DFT results

Tl$_{23}$Cu$_{7}$AuTcBr$_{48}$ in P$\bar{1}$ by r2SCAN+U+rVV10 → volume 30.0 Å³/atom